Crystal & Space group & System & Functional & Result \\
\hline
YAu2Al2 & I4/mmm & - & LDA & E$_{f}$ -0.74 eV atom⁻¹ \\
Ni$_{2}$CuGa & P4/mmm & using the Ni$_{2}$CuSn cell parameters & PET-OMat-S (machine-learned potential) & Voigt–Reuss–Hill shear modulus 46.62 GPa; Young's modulus (Voigt–Reuss–Hill average) 117.5 GPa; C11 133.7 GPa; C12 53.58 GPa; C13 60.60 GPa; C33 116.8 GPa \\